First-principles data

methylated amorphous SiO2 (a model of SiOCH), with 2.8 Si-CH3 and 1.4 OH per nm², reaction O-H* + HBpin → O-B(pin)* + H2 (HBpin = pinacolborane), 1.45 nm² cell, gas at 10 Pa; transition-state theory on r2SCAN+rVV10 (remark: this method missed its lab check on sticking probabilities; one patch of a glass that a learned potential made; the slab may have a lower form); log10 of the site-normalized net reaction rate in s⁻¹ at 150 °C, with competing channels neglected -11.1; log10 of the site-normalized net reaction rate in s⁻¹ at 250 °C, with competing channels neglected -9.2; log10 of the site-normalized net reaction rate in s⁻¹ at 350 °C, with competing channels neglected -7.8; log10 of the site-normalized net reaction rate in s⁻¹ at 450 °C, with competing channels neglected -6.8
amorphous HfO2 with 6.7 OH per nm², reaction [C6H13S]* + HfCp(NMe2)3 → NMe2* + [C6H13S]Hf(C5H5)(NMe2)2 (HfCp(NMe2)3 = (cyclopentadienyl)tris(dimethylamido)hafnium) at a full inhibitor layer of hexanethiol (bound by HexSH + OH* → C6H13S* + H2O; 4.2 per nm²), less one molecule per cell,, 1.19 nm² cell, gas at 10 Pa; transition-state theory on r2SCAN+rVV10 (remark: not checked against measurements; from a constrained structure, not a true saddle; one patch of a glass that a learned potential made; with estimated vibrations); log10 of the site-normalized net reaction rate in s⁻¹ at 150 °C, with competing channels neglected -16.2; log10 of the site-normalized net reaction rate in s⁻¹ at 250 °C, with competing channels neglected -14.5; log10 of the site-normalized net reaction rate in s⁻¹ at 350 °C, with competing channels neglected -13.3
clean Ru(0001) surface, reaction Hf(OtBu)4 → Hf(OtBu)3* + OtBu* (Hf(OtBu)4 = tetrakis(tert-butoxo)hafnium) at a full inhibitor layer of butylphosphonic acid (bound by BuPO3H2 → PC4H10O3* + ½ H2; 5.7 per nm²), less one molecule per cell,, 1.57 nm² cell, gas at 10 Pa; transition-state theory on r2SCAN+rVV10 (remark: not checked against measurements; a surface atom is drawn up, over an unknown barrier; from a constrained structure, not a true saddle; the final products' energy is unknown; the reference layer relaxed to a lower form; with estimated vibrations); log10 of the site-normalized net reaction rate in s⁻¹ at 150 °C, with competing channels neglected -86.1; log10 of the site-normalized net reaction rate in s⁻¹ at 250 °C, with competing channels neglected -70.7; log10 of the site-normalized net reaction rate in s⁻¹ at 350 °C, with competing channels neglected -60.2
model native oxide of Mo: a-MoO$_3$, 4.1 OH nm⁻², reaction Ru(tmm)(CO)3 → Ru(tmm)(CO)2* + CO (Ru(tmm)(CO)3 = tricarbonyl(trimethylenemethane)ruthenium) at a full inhibitor layer of acetic acid (bound by AcOH + OH* → C2H3O2* + H2O; 4.1 per nm²), less one molecule per cell,, 1.46 nm² cell, gas at 10 Pa; transition-state theory on rev-vdW-DF2//r2SCAN+rVV10 (remark: not checked against measurements; a structure isn't fully relaxed; from a constrained structure, not a true saddle; one patch of a glass that a learned potential made; the reference layer relaxed to a lower form; the separated products may be too high; with estimated vibrations); log10 of the site-normalized net reaction rate in s⁻¹ at 150 °C, with competing channels neglected -15.9; log10 of the site-normalized net reaction rate in s⁻¹ at 250 °C, with competing channels neglected -12.9; log10 of the site-normalized net reaction rate in s⁻¹ at 350 °C, with competing channels neglected -10.8